{"formula": "GeP", "sg": "R-3m", "case": "isolated sheet, 1L", "xc": "MS1", "electron affinity [eV]": 4.26}
{"formula": "(1 0 0) LaBiO3 surface", "sg": "Pnma", "case": "t_film = 12.9 Å", "xc": "r²SCAN", "electron affinity [eV]": 2.71}